Ni₃Fe₂, film with its surfaces parallel to the (100) planes, thickness ≈ 7 Å, indexed as {211} in the underlying cubic cell, Co substituted for the outermost Ni by DFT-PBE => total magnetic moment per atom 1.69 μ_B/atom
Ga₂AlPtEu (C2) by DFT-PBEsol => total magnetic moment per atom 1.37 μ_B/atom
O3-CrKS₂, (112̄0) surface, 7.2 Å thick layer by DFT-r2SCAN => total magnetic moment per atom 0.75 μ_B/atom
PtCo₂Fe₃ (P4/mmm) by DFT (LDA) => total magnetic moment per atom 2.00 μ_B/atom
hcp Co (P63/mmc), (0001) surface, 14.1 Å film by DFT-PBE => total magnetic moment per atom 1.67 μ_B/atom
VHfSe₂Te₂ (Pm), 2D slab, 1-layer slab by PBE+D3(BJ) => total magnetic moment per atom 0.24 μ_B/atom
Fe₂SeTe (Pmmn), (100) surface, 7.8 Å thick layer by DFT (LDA) => total magnetic moment per atom 0.49 μ_B/atom
MnCdS₂ (R3m), (112̄0) surface, 6.1 Å thick layer by DFT-PBEsol (remark: not the ground state) => total magnetic moment per atom 1.25 μ_B/atom
SnVS₄ (P2/m), 2D slab, 1-layer slab by DFT (LDA) => total magnetic moment per atom 0.11 μ_B/atom
AlMn₈Nb₃ (P3m1) by DFT-r2SCAN (remark: doubtful) => total magnetic moment per atom 0.71 μ_B/atom
VFePd3Ni3 (P-4m2) by PW91 => total magnetic moment per atom 0.64 μ_B/atom
D03 GaFe₃ by DFT-PBEsol => total magnetic moment per atom 1.48 μ_B/atom
MgFeClI3, sheet by DFT-r2SCAN => total magnetic moment per atom 0.67 μ_B/atom
CoFe₂ (Fmmm), (010) surface, 4.0 Å thick layer by AM05 => total magnetic moment per atom 2.37 μ_B/atom
PdCo, film with its surfaces parallel to the (112̄0) planes, thickness t ≈ 8 Å by AM05 => total magnetic moment per atom 1.13 μ_B/atom
SbVSe4 (P2/m) by DFT (LDA) => total magnetic moment per atom 0.00 μ_B/atom
MnPtSb, (110) film, about 11 Å thick by DFT-PBE => total magnetic moment per atom 1.35 μ_B/atom
MnCoNi2 (Pmmm), (110) surface, 3.9 Å film by DFT (LDA) (remark: not the ground state; doubtful) => total magnetic moment per atom 1.50 μ_B/atom
NiPdCo₂ (Pmmm), (110) surface, 8.3 Å thick layer by DFT-r2SCAN => total magnetic moment per atom 1.24 μ_B/atom
AlFe, film with its surfaces parallel to the (110) planes, ~8 Å thick, outermost Al replaced by Sn by DFT (LDA) => total magnetic moment per atom 1.02 μ_B/atom
Cu₃Co (Cmcm), (001) surface, 3.5 Å thick layer by DFT-PBEsol => total magnetic moment per atom 0.42 μ_B/atom
CoFe₃ (Pmma), (100) surface, 4.0 Å thick layer by DFT (LDA) => total magnetic moment per atom 2.40 μ_B/atom
NiPd₂Co (Pmmm) by DFT-PBEsol => total magnetic moment per atom 0.84 μ_B/atom
Al₂CuCo (P4/mmm), (110) surface, 12.2 Å thick layer by DFT-r2SCAN => total magnetic moment per atom 0.17 μ_B/atom